When ZrO2:(Al,Ta) in the polar Pca2₁ phase, on 6.25% and 6.25% of cation sites respectively (stress-free, one quasi-random Zr28Al2Ta2O64 cell) is calculated with r²SCAN+rVV10, the effective coordination number of Al is 5.7, the mean bond length of Al is 1.962 Å, the effective coordination number of Zr is 6.6, the mean bond length of Zr is 2.137 Å, the effective coordination number of Ta is 6.4 and the mean bond length of Ta is 2.033 Å.
When an antiparallel HfSe2 homobilayer switching from AbC AcB to AbC BaC stacking by interlayer sliding (at +4% biaxial strain, sites lettered from the bottom, anions in capitals) is calculated with r²SCAN+rVV10 (remark: not checked against measurements), the energy of a shear domain wall (Frenkel-Kontorova model) is 0.643 eV/nm, the energy of a tensile domain wall (Frenkel-Kontorova model) is 0.963 eV/nm and the width of a tensile domain wall (Frenkel-Kontorova model) is 6.75 nm.
When H(O) in periclase (magnesium monoxide) is calculated with hybrid DFT (HSE06) (remark: a further charge may be stable; this method missed its lab check), the highest stable charge is 1 e and the lowest stable charge is 0.00 e.
When the gas-phase ion-pair formation e⁻ + InH3(OMe2) → InH2(OMe2)⁺ + H⁻ + e⁻ is calculated with CCSD(T)//ωB97X-D3(BJ) (remark: not checked against measurements), the thermochemical threshold energy at 0 K is 7.97 eV.
We ran r²SCAN+rVV10//rev-vdW-DF2 on the decomposition of chemisorbed or physisorbed CoHCl to surface-bound CoCl and H on Al/Co-terminated CoAl(110) (remark: this method puts whole depositions too far uphill; the energy of spin polarization is rev-vdW-DF2's; the program warned about an electronic state; the slab's lower magnetic state isn't used) and found that its reaction energy (each species adsorbed separately) is -0.37 eV.
We ran hybrid DFT (HSE06) on a Si dangling bond (backed by three O) near the interface of SiO2 on the polar faces of 4H-SiC (4.6 Å into the amorphous SiO2 from interface 1, the Si face, (0001), of 4H-SiC against SiO2, total charge 0, reaction: Si-H + NH3 → Si-NH2 + H2) (remark: one path at one site in one model; an end point may not be fully relaxed; not checked against measurements) and found that its energy of the final state relative to the neutral passivated site alone and NH3 in the gas is -0.24 eV.
We ran DFT (r2SCAN) on wurtzite-type AlN with zinc substituted on 12.5% and titanium on 12.5% of the cation sites (stress-free, one quasi-random Al36Zn6Ti6N48 cell, single domain) (remark: not checked against measurements) and found that its elastic constant C11 is 354 GPa, its elastic constant C12 is 142 GPa, its elastic constant C13 is 117 GPa, its elastic constant C33 is 304 GPa and its elastic constant C44 is 103 GPa.
When the reaction Ru(Me-amd)2* + O* → Ru(Me-amd)* + CH3NC(CH3)(O)NCH3* on Ru(0001) (Me-amd: N,N'-dimethylacetamidinate) is calculated with r²SCAN+rVV10//rev-vdW-DF2 (remark: the same calculation in rev-vdW-DF2 missed its lab check; the saddle is only one stage's, and another may be higher; the barrier may be too low, as DFT didn't follow the whole path; DFT didn't follow the whole path), the activation barrier from the separately adsorbed reactants is 2.40 eV.